## lanthanum zirconate (La2Zr2O7) (Fd-3m, cubic), +4.5% uniaxial strain along [001], other dimensions held
RPBE results
remark: doubtful
m_h* (harmonic average over directions): 0.823 m₀

## AlGaIn2O6 (Cm, monoclinic), -0.5% biaxial strain in the (100) plane
DFT-PBE results
remark: doubtful
m_h* (harmonic average over directions): 3.785 m₀

## SiSn (P63mc)
DFT (LDA) results
m_h* (harmonic average over directions): 0.135 m₀

## ZnCd2MgSe4 (I-4, tetragonal), -1.2% biaxial strain in the (001) plane
WC results
m_h* (harmonic average over directions): 0.260 m₀

## Tl3ClBr2 (P-6m2, hexagonal), +1.2% biaxial strain in the (0001) plane
rSCAN results
m_h* (harmonic average over directions): 0.449 m₀

## cubic perovskite KNiF3 (Pm-3m), +1.2% uniaxial strain along [110]
DFT-PBE results
remark: doubtful
m_h* (harmonic average over directions): 9.161 m₀

## In6P5As (C222)
DFT-PBE results
remark: doubtful: the gap is so narrow that the bands may be inverted
m_h* (harmonic average over directions): 0.062 m₀

## Mo2S3Se, two-dimensional structure, +1% biaxial strain in its plane
DFT-PBE results
m_h* (harmonic average over directions): 2.699 m₀
energy relative to the unstrained structure: 2.514 meV atom⁻¹
mean normal membrane stress (tension positive): 1.493 N/m

## scandium(III) telluride (Sc2Te3), two-dimensional structure, -2% uniaxial strain along a shortest lattice vector
DFT-PBE results
m_h* (harmonic average over directions): 0.164 m₀
energy relative to the unstrained structure: 2.501 meV atom⁻¹
uniaxial membrane stress (negative in compression): -1.321 N/m

## rutile magnesium fluoride (P4_2/mnm, tetragonal)
vdW-DF-C09 results
m_h* (harmonic average over directions): 3.040 m₀

## magnesium metagermanate (MgGeO3) (P4mm, tetragonal), at 0.5 GPa
DFT-r2SCAN results
remark: doubtful
m_h* (harmonic average over directions): 1.167 m₀

## Zr2HfSiO8 (Pmmm, orthorhombic), at 7.5 GPa
mBJ results
m_h* (harmonic average over directions): 3.080 m₀

## Mo4Se5S3 (Cm, monoclinic)
rev-vdW-DF2 results
m_h* (harmonic average over directions): 0.921 m₀

## ZnCd3S4 (Cm, monoclinic), -2.4% uniaxial strain along [100]
optB88-vdW results
m_h* (harmonic average over directions): 0.374 m₀
energy relative to the unstrained structure: 2.200 meV atom⁻¹
σ_uniaxial (tensile > 0): -1.179 GPa

## InKTe2 (I4/mcm, tetragonal), +3% biaxial strain in the (110) plane
DFT-PBE results
m_h* (harmonic average over directions): 0.672 m₀
energy relative to the unstrained structure: 7.182 meV atom⁻¹
mean biaxial stress (tension positive): 1.022 GPa

## InSc2N3 (P-3m1, trigonal), on the lattice of Sc2GaN3
WC results
m_h* (harmonic average over directions): 0.381 m₀